## Sc3HfTi2N6 (space group C2/m)
r2SCAN results
unscreened plasma energy of free electrons: 5.56 eV
least unscreened plasma energy over polarisations: 5.50 eV
lowest plasmon: 2.07 eV
width of clear window above plasmon: 0.00 eV
plasmonic quality −ε1/ε2 at 633 nm: 0.71
sunlight absorbed by an opaque piece: 43 %

## Nb11W5 (space group Pm-3m)
r2SCAN results
unscreened plasma energy of free electrons: 7.81 eV
lowest plasmon: 11.82 eV
plasmonic quality −ε1/ε2 at 633 nm: 0.13
sunlight absorbed by an opaque piece: 32 %
daylight through a 10 nm film: 20 %
mean interband ε2 from 800 to 2500 nm: 18

## La3Zn3Sn2 (space group Cmcm)
r2SCAN results
unscreened plasma energy of free electrons: 1.90 eV
least unscreened plasma energy over polarisations: 1.47 eV
lowest plasmon: 12.27 eV
sunlight absorbed by an opaque piece: 50 %
daylight through a 10 nm film: 28 %
width of hyperbolic range: 0.00 eV

## Sc2FeCuC (space group P4/mmm)
r2SCAN results
unscreened plasma energy of free electrons: 3.00 eV
least unscreened plasma energy over polarisations: 2.87 eV
lowest plasmon: 8.53 eV
sunlight absorbed by an opaque piece: 50 %
daylight through a 10 nm film: 32 %
width of hyperbolic range: 0.00 eV